Calculated properties

Formula & System & Method & Remark & log10 of the reactive sticking coefficient at 300 °C, neglecting site blocking by the layer \\
\hline
bond-breaking step MoBr$_4$* → MoBr$_3$* + Br* on oxygen-precovered molybdenum (110), 10.7 O nm⁻² & surface cell area 1.12 nm² & harmonic transition-state theory on r2SCAN+rVV10//rev-vdW-DF2 & the same calculation in rev-vdW-DF2 missed its lab check on clean surfaces' barriers; the layer has a lower arrangement that the search missed; the layer rearranges into a higher form than its reference, and a lower one may exist; may be too fast, as any rise to the separated fragments isn't counted & 0.0 \\
N$_2$H$_4$(ad) → NH$_2$NH(ad) + H(ad) on EtCp/Ru(10$\bar{1}$5) (EtCp precoverage 1.8 × 10¹⁴ cm⁻²) & surface cell area 1.69 nm² & harmonic transition-state theory on rev-vdW-DF2 & this method missed its lab check on clean surfaces' barriers; any barrier to entering the layer is left out & 0.0 \\
reaction HI* → H* + I* on Ir(111) precovered with 1.9 (Cp) per nm² & surface cell area 1.61 nm² & harmonic transition-state theory on rev-vdW-DF2 & this method missed its lab check on clean surfaces' barriers; the layer has a lower arrangement that the search missed; counts from the reactant's rearranged layer; the top may be too high, as its layer is in a higher form than the reactant's; any barrier to entering the layer is left out; the saddle is mainly another motion than the bond's breaking & -0.2 \\
decomposition of *Rh(CH$_2$CHCH$_2$)(CO)$_2$ to *Rh(CO)$_2$ and *CH$_2$CHCH$_2$ on NH-modified Rh(111) (NH coverage 6.0 nm⁻²) & surface cell area 1.01 nm² & harmonic transition-state theory on optB88-vdW//rev-vdW-DF2 & the same calculation in rev-vdW-DF2 missed its lab check on clean surfaces' barriers; the barrier may be too high, as the path starts above the reactants' lowest state; the layer rearranges into a higher form than its reference, and a lower one may exist; DFT didn't follow the whole path; may be too fast, as any rise to the separated fragments isn't counted & 0.0 \\